Calculated properties

Crystal	System	Functional	Remark	Thermodynamically stable charge state for EF at the Si0.5Ge0.5 valence band maximum [e]	Stable charge q at the Si0.5Ge0.5 conduction-band edge Fermi level position [e]
a regular Si-Si bond with added N near the interface of SiO2 on Si0.5Ge0.5(001) strained to Si	1.6 Å into the Si0.5Ge0.5 from interface 1	HSE06	one site in one model; shallow levels aren't counted; the defect moves or rebonds away from this site; its rebonding leaves an atom further out short of a bond	1	-1